optB88-vdW run on Lu2Si2O7 (C2/m), Rh substituting for Si, 25% Rh finished: calculated gap between the highest occupied and lowest unoccupied levels = 0.557 eV
PBEsol run on ordered Hg0.6Zn0.4S (Cm), neutral Hg-on-Zn antisite (Hg_Zn) (site 1 of 2), cell size N_atoms = 30 finished: calculated gap between the highest occupied and lowest unoccupied levels = 0.000 eV